{"compound": "initially bare Cu(111), after adsorbing 13.7 H per nm²", "system": "reaction H(g) → H(surface), 0.66 nm² cell", "method": "rev-vdW-DF2//r2SCAN+rVV10", "remark": "r2SCAN+rVV10 missed its lab check", "integral reaction energy at this coverage, averaged from zero coverage [eV]": -2.60}